First-principles data

[HSE06] MgO2Zn (space group Pmc2_1, No. 26), Pt at an interstitial site (Pt_{i}), an ordered alloy (remark: this charge state isn't settled): shortest Pt–O separation, defect charge +4 = 2.01 Å, shortest Pt–O separation, defect charge +2 = 1.99 Å, shortest Pt–O separation, defect charge +1 = 1.91 Å, shortest Pt–O separation, defect charge 0 = 1.98 Å